According to PBEsol, PdAs2 (space group C2/c) has a formation energy from the elements of -0.23 eV atom⁻¹. At the rVV10 level, the (0001) surface of NbMo2 (space group P-3m1) (11.2 Å film) (remark: doubtful: it includes the strain energy of another functional's geometry) shows a specific surface energy of 3.37 J m⁻². At the RPBE level, the (10-10) facet of Pb3S2Se (space group P-3m1, No. 164) (3.7 Å film) shows a calculated smallest direct gap of 0.745 eV. According to PBE, Ga substituting for Si (GaSi) (site 2 of 3) in SiO2 (silicon dioxide) (space group C2, No. 5) (1 in 8) has a net magnetic moment of the simulation cell (spin only) of 1 μB and a maximum site-projected spin moment of 0.160 μB.